| formula | functional | remark | result |
|---|---|---|---|
| amorphous Al63Hf37 oxide | r²SCAN+rVV10 | a learned potential made the glass | density 6.010 g/cm³; Young's modulus 162 GPa; mean coordination of the cations 5.29; mean bond length 1.944 Å; formation energy -3.42 eV/atom |
| amorphous Sn58Si22Hf14In6 oxide | r²SCAN with HSE06's shift | a learned potential made the glass | computed Tauc gap 3.16 eV; refractive index at 633 nm 1.942 |
| Ge$_{27}$Se$_{39}$Te$_{24}$S$_{10}$ glass | r2SCAN | a learned potential made the glass | static dielectric constant 11.4 |
| As$_{31}$Ge$_{17}$Se$_{29}$Te$_{23}$ glass | r²SCAN with HSE06's shift | a learned potential made the glass; this method failed a lab check: Tauc gap, between like materials | computed Tauc gap 1.08 eV |
| amorphous Co40Ni33B27 | r2SCAN | a learned potential made the glass | density 8.139 g/cm³; mean coordination 11.8; mean bond length 2.351 Å; formation energy -0.0217 eV/atom |
| 34.2Al$_2$O$_3$–52.3BaO–13.4HfO$_2$ glass (mol%) | r²SCAN with HSE06's shift | a learned potential made the glass | computed Tauc gap 5.27 eV; refractive index at 633 nm 1.753 |
| 45.5Al$_2$O$_3$–36.4La$_2$O$_3$–18.2SiO$_2$ glass (mol%) | r2SCAN | a learned potential made the glass | formation energy -3.372 eV/atom |
| 68.6SnO$_2$–14.3Ga$_2$O$_3$–17.1ZnO glass (mol%) | r²SCAN with HSE06's shift | a learned potential made the glass | refractive index at 633 nm 2.049 |
| amorphous Si77Y18Al5 oxynitride with 37% N | r2SCAN | a learned potential made the glass | formation energy -2.313 eV/atom |
| Si$_{0.57}$La$_{0.37}$Y$_{0.06}$O$_{1.32}$N$_{0.31}$ glass | r²SCAN with HSE06's shift | a learned potential made the glass | refractive index at 633 nm 1.858 |
| Ge$_{44}$Sb$_6$Te$_{29}$Se$_{21}$ glass | r2SCAN | a learned potential made the glass | static dielectric constant 29.2 |
| 61.3Ta$_2$O$_5$–22.6TiO$_2$–16.1SiO$_2$ glass (mol%) | r²SCAN+rVV10 | a learned potential made the glass | density 6.700 g/cm³; Young's modulus 87.8 GPa; mean coordination of the cations 5.38; mean bond length 1.921 Å; formation energy -3.04 eV/atom |